First-principles data

Within r2SCAN-L, tetragonal V5NiSi2 (space group P-4m2, #115) is found to have a density of states N(E) averaged over approximately EF ± 0.2 eV of 1.084 states/eV per atom.
Within PBEsol+SOC, Cd4La3LuPd8 (space group R-3m) is found to have a density of states N(E) averaged over approximately EF ± 0.4 eV of 0.488 states/eV per atom.
CdZnSi2O6 (space group P3m1) was studied in OFR2 (remark: doubtful: the gap is so narrow that the bands may be inverted), where its harmonic mean of the directional hole effective masses equals 0.747 m0.
Within DFT (r2SCAN), In7Te10 (space group R32) (at 4.5 GPa) is found to have a dilatation ΔV/V of -14.89 %.
Within DFT (PBEsol), tetragonal Mg2Ti2Ir2InAl (space group P-4m2, #115) (remark: doubtful: two programs disagree under PBEsol) is found to have a me* of 1.67 m0.
Within rigid-ion Morse (force field), orthorhombic strontium orthogermanate (space group Fddd, #70) (uniaxial strain ∥ [100]: -0.8%) is found to have a ΔE vs. the undeformed cell of 0.319 meV per atom and a uniaxial stress σ (positive in tension) of -0.763 GPa.
Within TPSS, Rb2Cu2TiS4 (space group P42/mcm) is found to have a computed lowest direct band-gap energy E_dir of 1.997 eV.
MnRu3 (space group Pmmn) (+2.4% biaxial strain in the (001) plane) was studied in DFT (PBEsol), where its density of states N(E) averaged over approximately EF ± 0.2 eV equals 0.963 states/eV per atom, its ΔE vs. the undeformed cell equals 28.89 meV per atom and its average in-plane stress (tensile positive) equals 14.71 GPa.
Within hybrid DFT (HSE06), orthorhombic strontium stannate (space group Imma, #74) (biaxial ε∥ = +2%, (100) plane) is found to have a computed VBM–CBM gap of 3.10 eV. In experiments on unstrained SrSnO3 (Pnma), the band gap is 3.93 eV.
Within AM05, rhombohedral CsNa2As (space group R3m, #160) is found to have an atomic volume of 36.5 Å^3/atom.
Co2AlSi2 (space group P-3m1) (+2.25% shear strain between [1-100] and [11-20]) was studied in DFT (r2SCAN), where its mean distance to the closest neighbouring atom equals 2.266 angstrom, its shortest Co nearest-neighbour distance equals 2.246 angstrom and its maximum distance from Co to its first-shell neighbors equals 2.718 angstrom.
monoclinic WNb3S7Te (space group Pm, #6) (at 1.5 GPa) was studied in DFT (LDA), where its density of states N(E) averaged over approximately EF ± 0.4 eV equals 0.610 states/eV per atom.
Mn3FeCo4 (space group P4/mmm) was studied in MEAM (force field) (remark: without LO-TO splitting), where its highest phonon wavenumber at q = 0 (without LO–TO splitting) equals 284 cm⁻¹.
Within HSE06@PBE, tetragonal Ag2AlGaSe4 (space group I-4, #82) (biaxial ε∥ = +1.6%, (001) plane) is found to have a computed lowest direct band-gap energy E_dir of 1.757 eV.
Within hybrid DFT (HSE06), Ag3NbSeTe3 (space group R3m) is found to have a computed VBM–CBM gap of 1.70 eV.
triclinic C26H8Br2F14N2O4 (space group P-1, #2) was studied in HSE06+D3(BJ), where its formation energy per atom equals -0.70 eV atom⁻¹.